BLYP predicts that the (010) surface of iron nickel boride (FeNiB2) (space group Amm2) (slab thickness = 8.4 Å) has a density of states within about 0.2 eV of the Fermi level of 0.551 states/eV per atom, a spin polarisation near the Fermi level of -21.89 % and a largest spin moment on one atom of 1.752 μB.